Calculated properties

monoclinic CuCo2CrO4 (C2/m) was studied in PBEsol, where its magnetic moment per atom equals 0.53 μB per atom.